boron incorporated interstitially at the coincidence phase boundary between (110)-oriented tetragonal MoSi₂ and Si-terminated, (111)-oriented cubic (3C) SiC (interfacial solute density of one atom per 0.71 nm², 4:9 surface cells in coincidence at 0.1°, SiC side strained by -2% and -2.3%) was studied in DFT-r2SCAN (remark: not checked against measurements; an idealized interface, with no sites tried inside the SiC; a lower, rearranged form isn't counted; includes a transfer of charge that parted faces wouldn't have), where its free-surface segregation energy from an interstitial site in bulk MoSi2 (negative if bound) (solute on the SiC fracture surface) equals -2.79 eV.